rock-salt LaO [Fm-3m], no spin | r²SCAN | density: 7.54 g/cm³ | cohesive energy per atom: 6.44 eV per atom | density of states at the Fermi energy: 0.52 per eV per atom
NiY3O6 [P2_1/c] | r²SCAN+U | density: 5.15 g/cm³ | signed distance to the hull of all other phases (positive above): 57 meV per atom
W4Sb2Se11 [P1] | optB86b-vdW | density: 7.21 g/cm³ | signed distance to the hull of all other phases (positive above): 58 meV per atom
Li2Bi4Se7 [R-3m] | r²SCAN+D4 | density: 6.69 g/cm³ | signed distance to the hull of all other phases (positive above): 54 meV per atom | density of states at the Fermi energy: 0.06 per eV per atom